Relaxed structures from a DFT study of interstitial H near the interface of SiO2 on Si(001)

They can include metastable forms and reference structures, such as a clean host or a free molecule. Learned potentials proposed many of the starting structures, and made any amorphous part.

A periodic cell (H7O86Si166, charge -1), relaxed in r2SCAN:
259
Lattice="12.1738 0 0 0 12.1738 0 -0.3008 0.1299 29.8115" pbc="T T T"
O 0.968 8.33 0.003
O 5.974 6.069 0.11
Si 9.358 11.251 0.105
O 3.817 1.389 0.206
Si 2.465 8.952 0.409
Si 2.267 0.923 0.541
O 10.424 10.099 0.478
Si 4.483 5.548 0.638
Si 11.728 7.682 0.636
Si 7.116 10.564 0.633
Si 5.296 1.923 0.692
Si 11.912 3.912 0.732
Si 7.457 6.615 0.696
Si 9.563 3.288 0.889
O 9.872 0.315 0.997
Si 2.329 10.983 1.686
Si 3.52 7.338 1.825
Si 6.12 0.082 1.924
Si 1.121 2.435 1.948
Si 7.204 8.591 1.943
Si 10.911 9.439 1.924
Si 8.417 4.962 2.045
Si 12.105 5.871 1.984
Si 4.826 3.734 2.07
Si 9.665 1.397 2.213
Si 5.326 8.009 3.247
Si 0.52 10.419 3.167
Si 4.181 11.562 3.15
Si 2.924 3.139 3.317
Si 1.768 6.641 3.262
Si 9.046 9.096 3.334
Si 7.812 0.69 3.434
Si 11.586 1.781 3.446
Si 6.645 4.281 3.416
Si 10.253 5.554 3.391
Si 1.13 8.55 4.546
Si 3.551 1.221 4.567
Si 5.998 6.18 4.646
Si 4.756 9.806 4.634
Si 10.883 3.677 4.695
Si 2.37 4.917 4.725
Si 8.449 10.964 4.673
Si -0.043 12.112 4.726
Si 7.211 2.48 4.794
Si 9.659 7.346 4.762
Si 1.786 0.61 6.023
Si 5.338 1.834 6.027
Si 4.207 5.53 6.042
Si 11.528 7.973 6.024
Si 2.935 9.158 5.978
Si 6.602 10.369 6.015
Si 9.072 3.072 6.083
Si 0.526 4.305 6.051
Si 7.808 6.737 6.062
Si 10.269 11.557 6.053
Si 9.676 1.228 7.405
Si 1.148 2.454 7.375
Si 4.785 3.679 7.385
Si 8.437 4.904 7.416
Si -0.068 6.137 7.394
Si 3.573 7.355 7.382
Si 7.214 8.561 7.414
Si 10.888 9.757 7.426
Si 2.364 10.967 7.388
Si 5.993 12.194 7.385
Si 7.83 0.637 8.742
Si 2.963 3.084 8.741
Si 11.5 1.855 8.753
Si 6.61 4.273 8.762
Si 10.277 5.523 8.754
Si 1.758 6.73 8.751
Si 5.397 7.938 8.77
Si 9.051 9.146 8.78
Si 0.54 10.394 8.768
Si 4.181 11.572 8.754
Si -0.071 0.05 10.13
Si 3.571 1.252 10.09
Si 7.244 2.46 10.119
Si 10.905 3.693 10.112
Si 2.378 4.905 10.114
Si 6 6.095 10.138
Si 9.645 7.306 10.143
Si 1.135 8.549 10.105
Si 4.797 9.763 10.122
Si 8.443 10.998 10.113
Si 5.399 1.849 11.446
Si 1.757 0.671 11.481
Si 9.072 3.104 11.475
Si 0.575 4.281 11.477
Si 4.179 5.495 11.518
Si 7.828 6.675 11.521
Si 11.487 7.927 11.467
Si 2.966 9.135 11.456
Si 6.619 10.389 11.474
Si 10.262 11.627 11.478
Si 9.691 1.306 12.841
Si 4.821 3.645 12.848
Si -0.032 6.102 12.819
Si 7.204 8.544 12.809
Si 10.829 9.758 12.788
Si 2.349 10.972 12.764
Si 6.005 12.226 12.825
Si 1.192 2.488 12.897
Si 8.459 4.863 12.933
Si 3.564 7.343 12.868
Si 0.51 10.35 14.076
Si 4.153 11.557 14.137
Si 7.822 0.765 14.161
Si 11.505 1.941 14.233
Si 10.374 5.492 14.211
Si 1.756 6.692 14.241
Si 5.406 7.957 14.205
Si 8.998 9.176 14.165
Si 3.066 3.01 14.282
Si 6.591 4.207 14.284
Si 8.376 11.085 15.431
Si -0.101 12.174 15.412
Si 6.037 6.136 15.53
Si 9.727 7.361 15.484
Si 1.083 8.566 15.517
Si 3.603 1.103 15.638
Si 2.518 4.887 15.597
Si 4.797 9.788 15.557
Si 10.896 3.714 15.694
Si 7.196 2.412 15.757
Si 10.277 11.475 16.726
Si 1.769 0.116 16.803
Si 8.001 6.478 16.756
Si 11.294 8.495 16.84
Si 2.842 9.37 16.81
Si 6.463 10.935 16.786
Si 0.686 4.338 16.918
Si 5.563 1.066 16.993
Si 4.32 5.567 17.014
Si 8.932 3.42 17.086
O 10.729 9.97 17.193
O 8.327 4.972 17.263
O 2.32 10.832 17.321
O 0.506 5.826 17.58
H 4.781 4.348 17.746
H 10.047 0.152 17.915
O 7.874 7.568 17.975
O 1.244 0.777 18.197
O 1.066 3.381 18.188
O 3.076 8.434 18.152
O 6.933 10.135 18.16
O 9.272 2.653 18.384
O 11.509 7.95 18.364
Si 4.153 7.308 18.638
Si 11.839 6.445 18.804
Si 7.051 8.66 18.822
O 10.479 5.587 18.948
Si 1.567 2.109 19.039
O 5.544 8.088 18.959
Si 4.604 1.36 19.185
O 3.181 2.18 19.23
O 4.343 12.029 19.799
O 3.715 6.742 20.123
O 5.574 2.17 20.201
O 0.529 6.453 20.16
O 7.833 8.821 20.229
Si 9.977 4.876 20.319
O 0.776 2.01 20.45
O 8.376 4.69 20.4
O 10.828 3.542 20.537
H 2.153 10.991 20.563
O 6.046 5.738 20.797
Si 3.471 11.403 21.035
O 10.563 0.946 21.093
O 7.938 1.425 21.064
H 2.511 8.003 21.108
Si 11.52 2.258 21.171
O 8.773 11.136 21.156
H 10.307 5.848 21.355
Si 4.688 6.381 21.387
Si 6.527 2.045 21.496
Si 7.253 4.944 21.512
Si 8.14 9.703 21.549
Si 9.107 0.472 21.616
Si 0.618 7.031 21.663
O 4.23 10.129 21.689
O 1.887 8.013 21.842
O 11.468 7.871 22.037
O 6.727 3.531 22.108
O 3.318 0.364 22.187
O 5.068 7.721 22.2
O 3.978 5.267 22.319
O 6.741 9.841 22.342
O 9.189 8.996 22.541
O 5.827 1.11 22.639
O 0.71 5.739 22.641
Si 5.25 9.278 22.592
O 11.758 2.613 22.748
O 7.765 5.849 22.77
O 9.044 0.591 23.241
Si 4.3 1.155 23.19
O 3.839 2.699 23.165
Si 10.441 8.252 23.208
O 9.853 4.419 23.264
Si 3.835 4.249 23.566
Si 8.952 5.63 23.846
Si 10.985 3.454 23.892
O 9.864 6.954 24.004
Si 1.028 5.337 24.163
O 4.987 9.434 24.197
O 2.412 4.534 24.265
O 11.26 9.158 24.28
O 11.279 0.158 24.475
Si 9.847 0.896 24.592
O 4.212 0.459 24.663
O -0.132 4.35 24.727
O 5.003 4.506 24.67
O 10.162 2.457 24.859
O 1.108 6.681 25.044
O 1.677 11.956 24.98
O 4.788 7.046 25.121
O 8.37 5.198 25.284
Si 5.422 8.496 25.447
O 7.048 8.472 25.62
Si 0.203 12.124 25.628
Si 4.916 5.612 25.849
Si 3.074 12.267 25.752
O 9.018 0.376 25.858
Si 11.152 9.37 25.885
O 9.56 9.408 26.149
O -0.262 10.736 26.362
Si 1.095 7.374 26.498
O 2.235 8.524 26.52
O 0.3 1.3 26.567
Si 8.037 9.251 26.648
O 2.895 1.386 26.724
Si 7.724 5.093 26.748
O 11.838 8.123 26.681
O 3.321 11.001 26.726
O 3.641 5.251 26.755
O 6.24 5.73 26.759
O 7.41 10.734 26.843
O 4.802 8.953 26.878
O 7.459 3.558 27.169
Si 8.252 12.077 27.174
Si 3.314 9.476 27.256
Si 1.544 1.916 27.453
O 1.734 3.538 27.616
O 1.364 6.2 27.605
O 7.266 1.041 27.742
Si 2.458 4.998 27.812
O 8.698 5.877 27.785
O 8.124 8.466 28.058
O 9.307 11.721 28.349
Si 7.284 2.521 28.389
Si 8.72 7.153 28.817
O 3.019 9.389 28.848
O 1.268 1.2 28.884
H -0.164 4.282 29.134
O 5.892 2.613 29.232
H 6.023 10.478 29.205
O 8.558 2.803 29.339
O 3.158 5.146 29.271
O 10.256 7.43 29.328

A periodic cell (H7O86Si166, charge +1), relaxed in r2SCAN:
259
Lattice="12.1738 0 0 0 12.1738 0 -0.3008 0.1299 29.8115" pbc="T T T"
O 5.985 6.058 0.086
Si 9.367 11.239 0.113
O 3.817 1.387 0.197
Si 2.466 8.946 0.411
Si 2.269 0.919 0.538
O 10.431 10.083 0.474
Si 4.496 5.547 0.634
Si 11.737 7.668 0.627
Si 7.123 10.558 0.63
Si 5.296 1.919 0.69
Si 11.919 3.904 0.73
Si 7.473 6.601 0.662
Si 9.571 3.279 0.89
O 9.886 0.305 0.997
Si 2.33 10.979 1.683
Si 3.53 7.335 1.821
Si 6.122 0.077 1.919
Si 1.126 2.43 1.947
Si 7.218 8.576 1.925
Si 10.919 9.424 1.92
Si 8.424 4.958 2.034
Si 12.112 5.863 1.982
Si 4.831 3.731 2.067
Si 9.672 1.388 2.211
Si 4.184 11.558 3.145
Si 5.338 8.003 3.237
Si 0.523 10.413 3.165
Si 2.929 3.138 3.314
Si 1.775 6.637 3.258
Si 9.051 9.087 3.327
Si 7.815 0.685 3.429
Si 11.591 1.778 3.446
Si 6.652 4.279 3.409
Si 10.258 5.551 3.386
Si 1.135 8.546 4.543
Si 3.555 1.218 4.562
Si 6.002 6.175 4.641
Si 4.764 9.8 4.626
Si 10.886 3.675 4.693
Si 2.374 4.915 4.723
Si 8.452 10.957 4.666
Si -0.04 12.107 4.723
Si 7.215 2.478 4.787
Si 9.663 7.34 4.76
Si 1.789 0.608 6.019
Si 5.341 1.833 6.02
Si 0.529 4.304 6.048
Si 4.211 5.529 6.04
Si 11.532 7.969 6.021
Si 2.941 9.156 5.972
Si 6.605 10.367 6.01
Si 10.269 11.554 6.047
Si 9.073 3.07 6.079
Si 7.81 6.734 6.059
Si 9.677 1.226 7.4
Si 1.152 2.454 7.371
Si 4.786 3.676 7.382
Si 8.437 4.902 7.413
Si -0.063 6.134 7.394
Si 3.576 7.355 7.38
Si 7.213 8.559 7.41
Si 10.888 9.755 7.421
Si 2.368 10.966 7.382
Si 5.996 12.194 7.378
Si 7.83 0.637 8.737
Si 11.502 1.855 8.746
Si 2.966 3.081 8.742
Si 4.184 11.574 8.749
Si 6.608 4.273 8.759
Si 10.277 5.523 8.75
Si 1.764 6.727 8.752
Si 5.397 7.942 8.77
Si 9.049 9.146 8.774
Si 0.541 10.393 8.761
Si -0.068 0.052 10.123
Si 3.574 1.248 10.093
Si 7.24 2.46 10.115
Si 10.905 3.694 10.107
Si 2.386 4.902 10.118
Si 5.994 6.095 10.134
Si 9.644 7.306 10.138
Si 1.137 8.55 10.1
Si 4.797 9.77 10.122
Si 8.439 10.997 10.107
Si 1.758 0.662 11.48
Si 5.402 1.848 11.452
Si 9.069 3.105 11.468
Si 0.575 4.283 11.473
Si 4.184 5.497 11.531
Si 7.819 6.684 11.511
Si 11.485 7.933 11.459
Si 2.965 9.14 11.452
Si 6.617 10.399 11.478
Si 10.262 11.625 11.463
Si 6.001 0.058 12.842
Si 9.683 1.301 12.825
Si -0.023 6.111 12.809
Si 7.194 8.548 12.805
Si 10.833 9.766 12.78
Si 2.343 10.965 12.773
Si 1.201 2.488 12.886
Si 4.826 3.638 12.864
Si 8.452 4.869 12.918
Si 3.557 7.353 12.868
Si 8.993 9.193 14.141
Si 0.505 10.334 14.09
Si 4.145 11.557 14.146
Si 7.838 0.752 14.177
Si 11.511 1.903 14.2
Si 10.357 5.531 14.18
Si 1.747 6.718 14.246
Si 5.396 7.971 14.203
Si 3.058 3.017 14.29
Si 6.603 4.222 14.301
Si -0.1 12.161 15.42
Si 6.006 6.146 15.533
Si 9.725 7.399 15.469
Si 8.368 11.067 15.45
Si 3.587 1.111 15.642
Si 10.947 3.727 15.605
Si 2.524 4.914 15.586
Si 1.058 8.563 15.563
Si 4.779 9.788 15.571
Si 7.173 2.393 15.785
Si 7.973 6.559 16.71
Si 10.28 11.45 16.725
Si 1.762 0.117 16.821
Si 2.827 9.378 16.832
Si 6.446 10.925 16.801
Si 8.959 3.537 16.896
Si 0.691 4.366 16.886
Si 11.264 8.484 16.898
Si 5.535 1.053 17.016
Si 4.303 5.58 17.036
O 8.384 5.049 17.26
O 10.738 9.975 17.274
O 2.316 10.843 17.354
O 0.404 5.808 17.597
H 4.758 4.357 17.767
H 10.039 0.169 17.894
O 7.854 7.59 17.972
O 1.224 0.781 18.223
O 1.036 3.389 18.157
O 3.055 8.449 18.181
O 6.907 10.148 18.193
O 11.38 7.885 18.424
O 9.415 3.099 18.459
Si 4.126 7.319 18.66
Si 7.025 8.667 18.839
Si 11.796 6.406 18.865
Si 1.552 2.134 19.012
O 5.526 8.081 18.982
O 10.473 5.51 19.13
Si 4.575 1.365 19.2
O 3.148 2.197 19.277
Si 9.598 4.257 19.551
O 4.319 12.04 19.813
O 3.672 6.747 20.136
O 5.577 2.179 20.19
O 0.538 6.399 20.179
O 7.818 8.804 20.241
O 0.659 2.128 20.389
O 8.306 4.707 20.352
H 2.126 11 20.569
O 10.536 3.55 20.818
O 5.998 5.738 20.821
O 7.948 1.448 21.047
Si 3.447 11.402 21.047
O 10.531 0.918 21.104
H 2.389 8.122 21.179
O 8.726 11.126 21.175
Si 11.505 2.181 21.255
Si 4.63 6.387 21.405
Si 6.509 2.033 21.497
Si 7.205 4.945 21.507
Si 8.105 9.678 21.567
Si 9.056 0.443 21.652
H 10.293 4.049 21.683
Si 0.577 6.963 21.692
O 4.193 10.12 21.694
O 1.793 7.995 21.923
O 11.34 7.688 22.003
O 6.744 3.518 22.106
O 3.298 0.37 22.19
O 5.029 7.717 22.217
O 3.921 5.264 22.321
O 6.706 9.828 22.347
O 9.17 8.989 22.55
O 5.823 1.083 22.621
Si 5.211 9.275 22.612
O 0.695 5.662 22.657
O 7.817 5.824 22.723
O 11.775 2.62 22.779
O 3.861 2.697 23.142
O 9.982 4.476 23.141
Si 4.295 1.146 23.196
Si 10.414 8.222 23.206
O 9.015 0.607 23.258
Si 3.829 4.239 23.572
Si 8.972 5.615 23.829
Si 11.013 3.466 23.949
O 9.824 6.955 24.049
Si 1.05 5.325 24.195
O 11.293 9.127 24.22
O 4.956 9.44 24.209
O 2.406 4.484 24.29
O 11.278 0.235 24.458
Si 9.824 0.915 24.617
O 5.018 4.518 24.638
O 4.219 0.457 24.661
O 10.088 2.506 24.827
O -0.126 4.352 24.786
O 1.134 6.692 25.019
O 1.679 11.979 24.958
O 4.781 7.051 25.127
O 8.438 5.05 25.226
Si 5.417 8.501 25.456
O 7.046 8.477 25.587
Si 0.207 12.149 25.61
Si 4.943 5.611 25.836
Si 11.164 9.364 25.834
Si 3.073 12.27 25.753
O 9.023 0.398 25.883
O 9.566 9.402 26.06
O 11.901 10.745 26.294
Si 1.118 7.385 26.485
O 2.252 8.535 26.502
O 0.302 1.318 26.554
O 11.854 8.128 26.638
Si 8.056 9.241 26.611
O 2.896 1.393 26.713
Si 7.773 5.045 26.713
O 6.311 5.726 26.674
O 3.317 11.003 26.715
O 3.691 5.225 26.759
O 7.432 10.723 26.818
O 4.814 8.963 26.888
O 7.47 3.53 27.16
Si 8.252 12.065 27.195
Si 3.322 9.482 27.262
Si 1.551 1.923 27.456
O 1.746 3.545 27.601
O 1.396 6.199 27.568
O 8.75 5.864 27.713
O 7.26 1.022 27.756
Si 2.485 4.996 27.806
O 8.171 8.443 28.005
Si 7.286 2.507 28.399
O 9.318 11.704 28.351
Si 8.749 7.126 28.776
O 3.018 9.392 28.846
O 1.27 1.2 28.876
H -0.155 4.276 29.132
O 5.891 2.614 29.228
H 6.04 10.474 29.195
O 8.564 2.796 29.335
O 3.165 5.15 29.267
O 10.276 7.407 29.307
O 0.676 8.447 29.804

A periodic cell (H7O86Si166, net moment 1 μB), relaxed in r2SCAN:
259
Lattice="12.1738 0 0 0 12.1738 0 -0.3008 0.1299 29.8115" pbc="T T T"
O 0.974 8.328 0.004
O 5.981 6.069 0.106
Si 9.365 11.25 0.114
O 3.821 1.391 0.213
Si 2.469 8.95 0.407
Si 2.27 0.925 0.541
O 10.425 10.091 0.48
Si 4.492 5.553 0.643
Si 11.735 7.679 0.635
Si 7.121 10.565 0.631
Si 5.299 1.925 0.698
Si 11.916 3.909 0.733
Si 7.468 6.615 0.677
Si 9.568 3.285 0.896
O 9.883 0.306 1.014
Si 2.331 10.983 1.683
Si 3.526 7.34 1.828
Si 6.121 0.081 1.925
Si 7.211 8.588 1.935
Si 10.915 9.433 1.925
Si 1.123 2.434 1.951
Si 8.421 4.964 2.04
Si 12.108 5.869 1.984
Si 4.829 3.736 2.074
Si 9.668 1.395 2.221
Si 4.181 11.561 3.149
Si 5.332 8.009 3.245
Si 0.522 10.418 3.166
Si 2.925 3.14 3.318
Si 1.771 6.64 3.262
Si 9.046 9.093 3.333
Si 7.811 0.689 3.437
Si 6.65 4.283 3.415
Si 10.255 5.554 3.39
Si 11.589 1.782 3.451
Si 1.129 8.549 4.545
Si 3.55 1.219 4.566
Si 5.997 6.178 4.646
Si 4.757 9.804 4.632
Si 10.881 3.678 4.697
Si 2.369 4.917 4.726
Si 8.447 10.961 4.673
Si -0.044 12.109 4.726
Si 7.209 2.48 4.793
Si 9.657 7.343 4.763
Si 1.784 0.608 6.022
Si 5.335 1.833 6.025
Si 4.205 5.528 6.043
Si 11.526 7.97 6.022
Si 2.934 9.155 5.976
Si 6.599 10.368 6.015
Si 9.069 3.071 6.083
Si 0.525 4.304 6.051
Si 7.805 6.735 6.063
Si 10.265 11.556 6.05
Si 9.672 1.227 7.402
Si 1.145 2.453 7.373
Si 4.778 3.675 7.386
Si 8.431 4.902 7.417
Si -0.071 6.134 7.395
Si 3.569 7.352 7.382
Si 7.207 8.558 7.414
Si 10.881 9.754 7.422
Si 2.36 10.964 7.385
Si 5.988 12.193 7.384
Si 7.825 0.636 8.738
Si 11.496 1.855 8.748
Si 2.958 3.076 8.745
Si 6.602 4.27 8.762
Si 10.272 5.52 8.753
Si 1.755 6.724 8.752
Si 5.39 7.937 8.772
Si 9.045 9.143 8.777
Si 0.532 10.391 8.763
Si 4.173 11.57 8.753
Si -0.075 0.05 10.123
Si 3.561 1.243 10.098
Si 7.234 2.455 10.118
Si 10.898 3.69 10.111
Si 2.371 4.896 10.117
Si 5.987 6.09 10.137
Si 9.637 7.302 10.14
Si 1.123 8.545 10.099
Si 4.784 9.762 10.122
Si 8.435 10.995 10.107
Si 1.745 0.656 11.489
Si 5.392 1.842 11.451
Si 9.063 3.1 11.471
Si 0.566 4.273 11.479
Si 4.169 5.492 11.525
Si 7.814 6.675 11.513
Si 11.479 7.922 11.464
Si 2.948 9.133 11.45
Si 6.609 10.392 11.467
Si 10.259 11.622 11.463
Si 9.682 1.296 12.829
Si -0.036 6.098 12.819
Si 7.185 8.544 12.795
Si 10.83 9.762 12.777
Si 2.329 10.956 12.777
Si 5.994 12.218 12.834
Si 1.184 2.479 12.899
Si 4.807 3.635 12.855
Si 8.445 4.86 12.924
Si 3.53 7.343 12.863
Si 8.987 9.191 14.128
Si 0.497 10.319 14.101
Si 4.138 11.547 14.139
Si 7.829 0.743 14.163
Si 11.495 1.9 14.225
Si 10.353 5.506 14.196
Si 5.372 7.973 14.176
Si 3.051 3.005 14.291
Si 6.577 4.223 14.286
Si 1.735 6.691 14.26
Si 9.712 7.394 15.447
Si 8.369 11.062 15.442
Si -0.102 12.148 15.432
Si 5.978 6.16 15.505
Si 3.589 1.096 15.636
Si 2.506 4.882 15.607
Si 1.045 8.538 15.572
Si 4.77 9.777 15.56
Si 7.149 2.386 15.749
Si 10.924 3.712 15.653
Si 7.942 6.582 16.676
Si 10.277 11.43 16.735
Si 1.774 0.098 16.82
Si 2.826 9.347 16.832
Si 6.44 10.924 16.781
Si 8.885 3.541 16.895
Si 0.69 4.322 16.942
Si 11.242 8.451 16.899
Si 5.539 1.046 17.004
Si 4.305 5.564 17.025
O 8.284 5.05 17.152
O 10.728 9.948 17.272
O 2.322 10.816 17.337
O 0.436 5.786 17.614
H 4.796 4.341 17.731
H 10.031 0.142 17.904
O 7.852 7.613 17.942
O 1.266 0.762 18.218
O 1.043 3.349 18.209
O 3.059 8.413 18.175
O 6.894 10.157 18.174
O 9.222 3.066 18.429
O 11.325 7.821 18.406
Si 4.142 7.294 18.659
Si 11.711 6.324 18.845
Si 7.024 8.678 18.825
O 10.395 5.404 18.94
O 5.53 8.08 18.96
Si 1.591 2.091 19.06
Si 4.616 1.347 19.207
O 3.203 2.189 19.247
Si 9.674 4.113 19.591
O 4.34 12.021 19.806
O 3.726 6.71 20.142
O 5.632 2.138 20.195
O 0.392 6.312 20.195
O 7.804 8.836 20.227
O 8.406 4.614 20.431
O 0.8 1.974 20.469
O 10.764 3.396 20.505
H 2.149 10.999 20.587
H 9.42 7.014 20.652
O 6.086 5.729 20.794
O 8.015 1.489 21.084
H 2.454 7.888 21.067
O 8.705 11.159 21.127
Si 3.476 11.391 21.053
O 10.602 0.861 21.154
Si 11.548 2.187 21.2
Si 4.721 6.358 21.398
Si 6.559 2.036 21.517
Si 7.281 4.925 21.526
Si 8.124 9.711 21.551
Si 9.114 0.447 21.657
Si 0.563 6.935 21.672
O 1.772 8 21.739
O 4.234 10.109 21.685
O 6.726 3.525 22.128
O 11.384 7.694 22.092
O 3.353 0.357 22.201
O 5.079 7.706 22.203
O 4.022 5.244 22.331
O 6.74 9.823 22.366
O 9.225 9.053 22.512
O 5.869 1.076 22.637
O 0.788 5.663 22.648
Si 5.246 9.263 22.605
O 11.785 2.646 22.733
O 7.789 5.839 22.764
Si 4.342 1.137 23.208
O 3.904 2.687 23.174
O 9.985 4.578 23.204
Si 10.414 8.257 23.236
O 9.025 0.534 23.273
Si 3.888 4.233 23.59
Si 11.007 3.51 23.86
Si 8.969 5.658 23.858
O 9.752 7.048 24.098
Si 1.083 5.303 24.186
O 4.972 9.427 24.202
O 2.47 4.508 24.301
O 11.288 9.173 24.251
O 11.295 0.235 24.471
Si 9.845 0.935 24.597
O 4.247 0.45 24.679
O -0.081 4.317 24.748
O 5.056 4.506 24.687
O 10.095 2.524 24.754
O 1.136 6.669 25.033
O 1.696 11.99 24.97
O 4.809 7.047 25.133
O 8.399 5.121 25.264
Si 5.434 8.502 25.455
O 7.062 8.493 25.604
Si 0.22 12.162 25.617
Si 3.09 12.275 25.76
O 9.056 0.446 25.896
Si 4.953 5.616 25.863
Si 11.18 9.389 25.86
O 9.586 9.428 26.12
O -0.246 10.762 26.327
Si 1.121 7.38 26.482
O 2.264 8.526 26.5
O 0.317 1.328 26.565
Si 8.066 9.264 26.627
O 2.915 1.396 26.729
Si 7.759 5.076 26.74
O 11.868 8.141 26.651
O 3.321 11.006 26.729
O 3.685 5.251 26.774
O 6.29 5.746 26.752
O 7.447 10.751 26.82
O 4.822 8.967 26.885
O 7.468 3.553 27.18
Si 8.272 12.095 27.185
Si 3.328 9.48 27.256
Si 1.563 1.931 27.456
O 1.755 3.552 27.616
O 1.391 6.211 27.593
O 7.265 1.036 27.759
Si 2.482 5.008 27.815
O 8.74 5.876 27.758
O 8.156 8.468 28.03
Si 7.287 2.518 28.401
O 9.321 11.729 28.36
Si 8.74 7.151 28.793
O 3.022 9.384 28.845
O 1.278 1.211 28.883
H -0.157 4.278 29.136
O 5.895 2.619 29.241
H 6.032 10.479 29.2
O 8.564 2.795 29.348
O 3.162 5.155 29.281
O 10.27 7.427 29.323
